According to PBEsol, Cr₅Ru₃ (Cmmm) (in the unit cell of Cr₅Fe₃) has a mean nearest-neighbour (NN) spacing of 2.375 angstrom and a mean distance between the ruthenium site and the 14 closest atoms of 2.584 angstrom.

According to r2SCAN, CoNi₂CuSn₄ (P3m1) ([0001]–[11-20] shear strain: +1.12%) has a mean nearest-neighbour (NN) spacing of 2.548 angstrom, a minimum distance from Ni to its nearest neighbors of 2.506 angstrom and a maximum distance from Ni to its first-shell neighbors of 2.637 angstrom.

At the r2SCAN level, Cd5MgTe5S (Cm) (on the lattice of Ca5MgTe5S) shows a mean nearest-neighbour (NN) spacing of 2.738 angstrom and a mean distance between the cadmium site and the 6 closest atoms of 3.180 angstrom.

At the r2SCAN+D3(BJ) level, TiSb₄ (Ibam) (in the unit cell of TiBi₄) shows a mean nearest-neighbour (NN) spacing of 2.884 angstrom and a mean distance between the antimony site and the 2 closest atoms of 2.894 angstrom.

At the HSE06 level, TiNiGe half-Heusler (under uniaxial strain of +2.4% in the [111] direction, other dimensions fixed) shows a mean nearest-neighbour (NN) spacing of 2.436 angstrom, a minimum distance from Ni to its nearest neighbors of 2.435 angstrom and a maximum distance from Ni to its first-shell neighbors of 2.480 angstrom.

According to HSE06, rhombohedral double perovskite Ba₂BiTaO₆ ([1-100]–[0001] shear strain: +3.6%) has a mean nearest-neighbour (NN) spacing of 2.171 angstrom, a minimum distance from Ba to its nearest neighbors of 2.710 angstrom and a maximum distance from Ba to its first-shell neighbors of 2.789 angstrom.

At the r2SCAN level, Y₆ScInN₈ (C2/m) (+2% biaxial strain parallel to (001), zero out-of-plane strain) shows a mean nearest-neighbour (NN) spacing of 2.419 angstrom, a minimum distance from Sc to its nearest neighbors of 2.363 angstrom and a maximum distance from Sc to its first-shell neighbors of 2.379 angstrom.

At the r2SCAN level, Nb₂W₅ (R-3m) (+2% biaxial strain parallel to (11-20), zero out-of-plane strain) shows a mean nearest-neighbour (NN) spacing of 2.768 angstrom, a minimum distance from Nb to its nearest neighbors of 2.792 angstrom and a maximum distance from Nb to its first-shell neighbors of 2.892 angstrom.